Calculated properties

1. RhFr2F5 (P4/mmm), (001) biaxial strain, ε = -1%: PBEsol lowest q = 0 optical phonon frequency ν_opt (minus sign if imaginary) -89.07 cm⁻¹
2. NbV2Al (I4/mmm): HSE03 atomic volume 15.0 A^3/atom